Computed values

CsH (Pm-3m)
functional: r2SCAN+rVV10
density: 4.17 g/cm^3
decomposition energy (negative if stable): -80 meV/atom
cohesive energy (E_coh): 1.86 eV/atom
expt.: CsH (Fm-3m): cohesive energy 82 kcal/mol (atomization energy per formula unit); CsH (cubic, Fm-3m): density 3.41 g/cm³

NiBe3 (Pm-3m)
functional: r2SCAN
density: 4.24 g/cm^3
decomposition energy (negative if stable): 39 meV/atom
cohesive energy (E_coh): 4.27 eV/atom
density of states at the Fermi energy: 0.30 per eV per atom

Nb4O9(O2) (P1)
functional: r2SCAN
density: 5.16 g/cm^3
decomposition energy (negative if stable): 112 meV/atom
cohesive energy (E_coh): 6.38 eV/atom

Fe9Ni8Te4 (P4/m)
functional: r2SCAN
density: 7.76 g/cm^3
decomposition energy (negative if stable): 124 meV/atom
cohesive energy (E_coh): 4.21 eV/atom
density of states at the Fermi energy: 0.70 per eV per atom

Cs3VMo2(SO4)6 (P-3)
functional: r2SCAN+U
density: 3.57 g/cm^3
decomposition energy (negative if stable): 1 meV/atom

TaMo2C3 (P6_3/mmc)
functional: r2SCAN
density: 10.66 g/cm^3
decomposition energy (negative if stable): 54 meV/atom
cohesive energy (E_coh): 7.29 eV/atom
density of states at the Fermi energy: 0.26 per eV per atom

Ta8W6Mo2PtC8N7 (P-6m2)
functional: PBEsol
density: 15.04 g/cm^3
decomposition energy (negative if stable): 40 meV/atom
density of states at the Fermi energy: 0.22 per eV per atom

Na3SrTa4O12 (Im-3)
functional: r2SCAN
density: 7.37 g/cm^3
decomposition energy (negative if stable): -9 meV/atom
cohesive energy (E_coh): 6.53 eV/atom
density of states at the Fermi energy: 0.15 per eV per atom